DFT results

Q: What does DFT (LDA) give for SnSiGe2 (P3m1) (remark: doubtful: it includes the strain energy of another functional's geometry)?
A: The energy of formation is 0.1 eV per atom.

Q: What does DFT (r2SCAN) give for HfSnSi2O8 (I-4m2) (remark: doubtful: it includes the strain energy of another functional's geometry)?
A: The energy of formation is -2.9 eV per atom.

Task: estimate the DFT (PBEsol) result for FeNi2Cu (R3m).
Answer: energy of formation 0.0 eV per atom

Q: What does DFT (PBEsol) give for trigonal GaScYN3 (P3m1, no. 156)?
A: The energy of formation is -1.3 eV per atom.

Task: estimate the LAK result for hexagonal palladium monoantimonide (P63/mmc, no. 194) (starting from the wurtzite structure).
Answer: energy of formation -0.1 eV per atom

Task: estimate the r2SCAN+D3(BJ) result for cubic stannic sulfide (Fd-3m, no. 227).
Answer: energy of formation -0.6 eV per atom
In the lab, SnS2 (berndtite, P-3m1) shows a formation enthalpy of -40 kcal/mol.

Q: What does DFT (PBE) give for rhombohedral MnInH3 (R3m, no. 160) (remark: doubtful: it includes the strain energy of another functional's geometry)?
A: The energy of formation is 0.3 eV per atom.

Q: What does DFT (PBEsol) give for tetragonal lanthanum orthoniobate (P-4m2, no. 115)?
A: The energy of formation is -2.9 eV per atom.